{"formula": "(010) monoclinic WAlO4 surface", "sg": "No. 14", "case": "9.0 Å thick layer", "xc": "r²SCAN", "density of states N(E) averaged over approximately EF ± 0.2 eV [states/eV per atom]": 0.402}
{"formula": "Ti4IrRh", "sg": "P4/mmm", "xc": "GGA-PBEsol", "lowest zone-center optical phonon frequency (negative if imaginary) [cm^-1]": 102.0}
{"formula": "NbW2Mo4", "sg": "I4mm", "case": "(100) surface, 4.7 Å film", "xc": "r²SCAN", "average nearest-neighbor distance [angstrom]": 2.596, "separation of the film's two opposite outermost atomic planes [angstrom]": 3.094, "minimum nearest-neighbour distance [angstrom]": 2.286}
{"formula": "Sn4TeSe3", "sg": "Pm-3m", "xc": "DFT-LDA", "volume per atom [Å³ per atom]": 27}